{"compound": "W_5 on clean β-Si₃N₄(0001)", "system": "lowest total energy among the structures sampled, no cluster-surface reaction", "method": "DFT-PBEsol", "remark": "the same calculation in r2SCAN+rVV10 missed its lab check; an atom lies within the surface; rests on an intact structure that is metastable against reacting with the surface; the surface is metastable, as it has a lower form; the flat form isn't level", "fragmentation energy into adsorbed clusters of 3 and 2 atoms [eV]": -1.30}